Computed values

| crystal | system | functional | remark | result |
|---|---|---|---|---|
| clean (111) surface of copper | SiH3(NSi2H6) adsorbed on a full inhibitor layer of butanethiol (bound by BuSH → C4H9S* + ½ H2; 6.1 per nm²), less one molecule per cell,, at a gas pressure of 10 Pa, in a 1.48 nm² simulation cell | transition-state theory on r2SCAN+rVV10 | not checked against measurements; with estimated vibrations | lg θeq for molecular adsorption at 250 °C, with no reactions considered -8.3 |
| CoSi2(111) (bare, Si-Co-Si termination) | reaction [C4H9S]* + HfCl4 → Cl* + [C4H9S]HfCl3 at a full inhibitor layer of butanethiol (bound by BuSH → C4H9S* + H*; 3.6 per nm²), at a gas pressure of 10 Pa, in a 1.10 nm² simulation cell | transition-state theory on r2SCAN+rVV10 | not checked against measurements; from a constrained structure, not a true saddle; with estimated vibrations | log10 of the net rate per site in s⁻¹ at 150 °C, for this reaction in the absence of competing ones -4.3; log10 of the net rate per site in s⁻¹ at 250 °C, for this reaction in the absence of competing ones -3.1; log10 of the net rate per site in s⁻¹ at 350 °C, for this reaction in the absence of competing ones -2.5 |
| clean (0001) surface of ruthenium | reaction [C2H3O2]* + Ru(acac)3 → acac* + [C2H3O2]Ru(acac)2* (Ru(acac)3 = tris(acetylacetonato)ruthenium) at a full inhibitor layer of acetic acid (bound by AcOH → C2H3O2* + ½ H2; 7.6 per nm²), less one molecule per cell,, at a gas pressure of 10 Pa, in a 1.57 nm² simulation cell | transition-state theory on optB88-vdW//r2SCAN+rVV10 | not checked against measurements; from a constrained structure, not a true saddle; its electronic state is in doubt; the final products' energy is unknown; with estimated vibrations | log10 of the net rate per site in s⁻¹ at 150 °C, for this reaction in the absence of competing ones -59.8; log10 of the net rate per site in s⁻¹ at 250 °C, for this reaction in the absence of competing ones -49.6; log10 of the net rate per site in s⁻¹ at 350 °C, for this reaction in the absence of competing ones -42.8 |
| non-crystalline SiO2 with an areal fluorine density of 4.1 atoms nm⁻² | reaction MoOCl4 → MoOCl4* (with its Mo=O added across a bond of the surface's Si, which opens), at a gas pressure of 10 Pa, in a 1.45 nm² simulation cell | transition-state theory on rev-vdW-DF2//r2SCAN+rVV10 | this method missed its lab check on sticking probabilities; a higher saddle may lie on the way; one patch of a glass that a learned potential made; the product can fall back, so it assumes a further step that takes 1 s; the slab has a lower form; with estimated vibrations | log10 of the net rate per site in s⁻¹ at 150 °C, for this reaction in the absence of competing ones -14.7; log10 of the net rate per site in s⁻¹ at 250 °C, for this reaction in the absence of competing ones -14.6; log10 of the net rate per site in s⁻¹ at 350 °C, for this reaction in the absence of competing ones -14.5; log10 of the net rate per site in s⁻¹ at 450 °C, for this reaction in the absence of competing ones -14.4 |
| (110)-oriented Mo with a (2×1) superstructure of O in threefold hollows (one O per two surface Mo atoms) | reaction Ru(tmm)(CO)3 → Ru(tmm)(CO)2* + CO* (Ru(tmm)(CO)3 = tricarbonyl(trimethylenemethane)ruthenium) at a full inhibitor layer of butanethiol (bound by BuSH → C4H9S* + ½ H2; 5.0 per nm²), 1.82 nm² supercell | rev-vdW-DF2//r2SCAN+rVV10 | not checked against measurements | ΔE_rxn (separated reactants → adsorbed products) 1.13 eV |
| amorphous HfO2 surface with an OH density of 6.7 nm⁻² | reaction O-H* + Hf(NMe2)4 → O-Hf(NMe2)3* + HNMe2 (Hf(NMe2)4 = tetrakis(dimethylamido)hafnium) at a full inhibitor layer of CF3C2H4SH (bound by CF3C2H4SH + OH* → C3H4SF3* + H2O; 3.3 per nm²), at a gas pressure of 10 Pa, in a 1.19 nm² simulation cell | transition-state theory on HSE06-D3(BJ)//r2SCAN+rVV10 | not checked against measurements; an unconfirmed saddle; one patch of a glass that a learned potential made; with estimated vibrations | activation energy for reaction out of the adsorbed state from the Arrhenius equation at 250 °C 0.89 eV; common logarithm of the forward reaction rate coefficient (per second, from the adsorbed state) at 250 °C -1.4; log kb (base 10, backward reaction, s⁻¹) at 250 °C 10.5; log10 of the reactive sticking probability at 250 °C -13.7 |
| amorphous MoO3 with 4.1 OH/nm² (model of the native oxide on Mo) | reaction Ru(EtCp)2 → C14H17Ru* + H* (by C-H scission, and then H2O leaves to the gas; Ru(EtCp)2 = bis(ethylcyclopentadienyl)ruthenium) at a full inhibitor layer of (dimethylamino)trimethylsilane (bound by SiMe3(NMe2) + H* → SiC3H9* + C2H7N; 2.7 per nm²), at a gas pressure of 10 Pa, in a 1.46 nm² simulation cell | transition-state theory on HSE06-D3(BJ)//r2SCAN+rVV10 | not checked against measurements; one patch of a glass that a learned potential made; with estimated vibrations | Arrhenius desorption energy E_des of the gaseous product, T = 250 °C 0.75 eV; log10 k in s⁻¹ for the product desorption step at 250 °C 5.4 |
| model of the native oxide film on cobalt, wurtzite CoO(0001) with bridging OH at a surface density of 5.7 nm⁻² | reaction O-H* + Hf(NO3)4 → O-Hf(NO3)3* + HNO3, at a gas pressure of 10 Pa, in a 1.40 nm² simulation cell | transition-state theory on r2SCAN+rVV10 | this method missed its lab check on sticking probabilities; a lower path may exist; includes a rearrangement of the surface; the adsorbed molecule has a nearly broken bond; with estimated vibrations | log10(A / s⁻¹) for the reaction from the adsorbed state at 250 °C 11.2; common logarithm of the forward reaction rate coefficient (per second, from the adsorbed state) at 250 °C -0.9 |
| clean (110) surface of tungsten | reaction Hf(NMe2)4 → C8H23HfN4* + H* (by C-H scission; Hf(NMe2)4 = tetrakis(dimethylamido)hafnium) at a full inhibitor layer of dichlorodimethylsilane (bound by SiMe2Cl2 → SiC2H6* + 2 Cl*; 2.0 per nm²), 1.48 nm² supercell | r2SCAN+rVV10 | not checked against measurements; the inhibitors move aside, over an unknown barrier | ΔE‡ relative to the separated reactants -0.33 eV; activation barrier from the adsorbed state 0.53 eV; change in transition-state energy on inhibition, inhibited minus uninhibited, most favourable site on each surface 3.29 eV; ΔE_rxn (separated reactants → adsorbed products) -0.99 eV |
| amorphous Si3N4 with 4.3×10¹⁴ cm⁻² NH2 and 4.3×10¹⁴ cm⁻² NH | reaction [C7H5O2]* + Hf(NMe2)4 → NMe2* + [C7H5O2]Hf(NMe2)3 (Hf(NMe2)4 = tetrakis(dimethylamido)hafnium) at a full inhibitor layer of benzoic acid (bound by PhCOOH + NH2* → C7H5O2* + NH3; 4.3 per nm²), less one molecule per cell,, 1.16 nm² supercell | rev-vdW-DF2//r2SCAN+rVV10 | not checked against measurements; from a constrained structure, not a true saddle; its edge-sharing tetrahedra may be unusually reactive; one patch of a glass that a learned potential made; the slab has a lower form | ΔE‡ relative to the separated reactants 3.92 eV; activation barrier from the adsorbed state 4.58 eV |
| Si0.5Ge0.5(100)(2×1) at 1 ML Cl coverage (one Cl on each dimer atom) | reaction PH2(tBu) → PH(tBu)* + H* (PH2(tBu) = (tert-butyl)phosphine), 1.22 nm² supercell | ωB97M-V//r2SCAN+rVV10 | r2SCAN+rVV10 missed its lab check on barriers; one random arrangement of the alloy | ΔE‡ relative to the separated reactants 1.00 eV |
| clean TiN (100) facet | TiBr4 adsorbed on a full inhibitor layer of butanethiol (bound by BuSH → C4H9S* + ½ H2; 5.6 per nm²), less one molecule per cell,, 1.78 nm² supercell | r2SCAN+rVV10 | not checked against measurements; the reference layer relaxed to a lower form | adsorption energy for molecular (undissociated) adsorption, negative if favorable -0.49 eV |
| bare Pt(111) | reaction MoCl5 → MoCl4* + Cl* at a full inhibitor layer of pyridine (bound by pyridine → C5H4N* + ½ H2; 4.2 per nm²), 1.67 nm² cell, gas at 10 Pa | transition-state theory on r2SCAN+rVV10 | not checked against measurements; each molecule is taken to wait as the bound ion; the adsorbed precursor is ionized, so this holds only at about one per cell; with estimated vibrations | activation energy for reaction out of the adsorbed state from the Arrhenius equation at 400 °C 1.00 eV; log10(A / s⁻¹) for the reaction from the adsorbed state at 400 °C 11.9; common logarithm of the forward reaction rate coefficient (per second, from the adsorbed state) at 400 °C 4.4; log10 of the site-normalised forward rate (s⁻¹) at 400 °C, reverse step neglected 3.9 |
| Cu2O(100) with 5.6 bridging OH per nm² (a model of copper's native oxide), carrying the product of O-H* + MoO2Br2 → O-MoO2Br* + HBr | reaction MoO2Br* + H2 → MoHO2* + HBr, 1.43 nm² cell | r2SCAN+rVV10 | - | Mo-H distance of the bond formed in the reaction, in the product geometry 1.72 Å |
| clean TiC (100) facet | reaction Ru(tmm)(CO)3 → C7H5O3Ru* + H* (by C-H scission; Ru(tmm)(CO)3 = tricarbonyl(trimethylenemethane)ruthenium), 1.21 nm² supercell | optB88-vdW//r2SCAN+rVV10 | r2SCAN+rVV10 missed its lab check on barriers | ΔE‡ relative to the separated reactants 0.18 eV |
| disordered RuO2 layer on Ru(0001), with 3.8 OH per nm² (a model of ruthenium's native oxide) | reaction HfCp2Cl2 → Hf(C5H5)2Cl* + Cl* (HfCp2Cl2 = dichlorobis(cyclopentadienyl)hafnium), at a gas pressure of 10 Pa, in a 1.57 nm² simulation cell | transition-state theory on optB88-vdW//r2SCAN+rVV10 | r2SCAN+rVV10 missed its lab check on sticking probabilities; includes a rearrangement of the surface; its electronic state is in doubt; no saddle was found; one patch of a glass that a learned potential made; the product can fall back, so it assumes a further step that takes 1 s | log10 of the net rate per site in s⁻¹ at 150 °C, for this reaction in the absence of competing ones 3.0; log10 of the net rate per site in s⁻¹ at 250 °C, for this reaction in the absence of competing ones -0.3; log10 of the net rate per site in s⁻¹ at 350 °C, for this reaction in the absence of competing ones -2.6; log10 of the net rate per site in s⁻¹ at 450 °C, for this reaction in the absence of competing ones -4.3 |